Calculated properties

| Formula | Symmetry | Case | experiment | Theory | Result |
|---|---|---|---|---|---|
| CdHgMgTe3 | No. 156 | - | - | PBE0@PBE | calculated electronic band gap 1.6 eV |
| RhPdP | P4/nmm | - | - | DFT (LDA) | DOS near EF (about ±0.2 eV) 0.157 states/eV per atom |
| CuTaTi | No. 129 | - | - | DFT (r2SCAN) | formation energy 0.0 eV atom⁻¹ |
| GaGeV | No. 151 | - | - | MS1 | DOS near EF (about ±0.2 eV) 0.557 states/eV per atom |
| B2CaLaNi6Pt2 | No. 191 | - | - | PET-OMat-S (machine-learned potential) | G_VRH 59.56 GPa; Hill Young's modulus EH 157.6 GPa; elastic stiffness c11 221.9 GPa; elastic stiffness c12 112.1 GPa; elastic stiffness c13 99.72 GPa; elastic stiffness c33 273.3 GPa |
| Be2Mg5S4Se3 | No. 160 | - | - | PET-MAD-S 1.6+D3(BJ) (machine-learned potential) | G_VRH 21.65 GPa; Hill Young's modulus EH 57.92 GPa; elastic stiffness c11 88.20 GPa; elastic stiffness c12 44.23 GPa; elastic stiffness c13 37.80 GPa; elastic stiffness c33 122.4 GPa |
| B2CdO4 | No. 87 | - | - | DD-RSH-CAM | calculated electronic band gap 6.3 eV |
| CoFe4IrSi2 | No. 115 | - | - | hybrid DFT (HSE06) | DOS near EF (about ±0.2 eV) 0.198 states/eV per atom; near-EF spin polarization 48.65 %; highest spin moment of any atom 3.196 Bohr magnetons |
| BiLuO3 | No. 161 | - | - | DFT-PBEsol | G_VRH 33.39 GPa; Hill Young's modulus EH 89.49 GPa; elastic stiffness c11 166.8 GPa; elastic stiffness c12 104.0 GPa; elastic stiffness c13 55.45 GPa; elastic stiffness c33 114.1 GPa |
| NiSi3Ti | No. 65 | with the lattice vectors of ZrNiSi3 | - | r2SCAN+rVV10 | DOS near EF (about ±0.2 eV) 0.290 states/eV per atom |
| AgCoRu6 | No. 10 | - | - | WC | DOS near EF (about ±0.2 eV) 1.106 states/eV per atom; near-EF spin polarization -16.46 %; highest spin moment of any atom 1.458 Bohr magnetons |
| Ru3Cu2Co2 | C2/m | - | - | MS1 | calculated electronic band gap 0.0 eV |
| CSi | No. 156 | -1% biaxial strain parallel to (11-20) | unstrained CSi (4H, P63mc): hole mass = 1 m_e (density-of-states) | GFN1-xTB (tight binding) | mh* (harmonic average over directions) 0.839 m₀; elastic strain energy 3.264 meV per atom; average in-plane stress (σxx + σyy)/2 (tensile > 0) -4.691 GPa |
| Ba2CuO6U | No. 87 | - | - | hybrid DFT (HSE06) | highest spin moment of any atom 0.724 Bohr magnetons |
| Ti7Ni6 | R-3m | - | - | r2SCAN+rVV10 | DOS near EF (about ±0.4 eV) 1.144 states/eV per atom |
| InN4Sc2Y | No. 8 | - | - | DFT (r2SCAN) | V/N 13 Å³/atom |